Computed values

formula  space group  case  theory  remark  surface energy [J/m2]
rhombohedral AlBe2MgCuO5 (11-23)  No. 160  -  r2SCAN  may be polar  1.27
cubic Na6O9S2 (111)  No. 225  -  r2SCAN+rVV10  -  0.37
NaBa24N8F23  Cm  (110) surface  r2SCAN  -  0.28
rhombohedral Zn3Pt3IrLi (11-20)  No. 166  -  r2SCAN  -  1.73
tetragonal HfCu2O4 (110)  No. 88  -  r2SCAN+U  -  1.64
trigonal Ti3Al3La5O18 (11-20)  No. 143  -  r2SCAN  -  1.42
orthorhombic Nb6I13F (021)  No. 36  -  r2SCAN+rVV10  may be polar  0.21
monoclinic Al2GaZnSiN5 (10-4)  No. 4  -  r2SCAN  -  2.16
orthorhombic Hf2ScCd2NaS8 (001)  No. 17  -  r2SCAN+rVV10  -  0.68
cubic thorium oxide sulfide (ThOS)  No. 198  (201) face  r2SCAN+rVV10  -  1.23
orthorhombic ZnNi2Li3As3 (100)  No. 38  spin-unpolarized  r2SCAN+rVV10  -  0.90
Cr4ZrN5  P63/mmc  (10-13) surface  r2SCAN  -  2.50
monoclinic Pt2GeSi (210)  No. 11  -  PBEsol  -  1.31
tetragonal Ni7Si (114)  No. 123  -  r2SCAN  -  2.07
tetragonal Hg5K16Te8 (100)  No. 123  -  r2SCAN+rVV10  may be polar  0.33
monoclinic AlCsTe2 (110)  No. 15  -  r2SCAN  -  0.10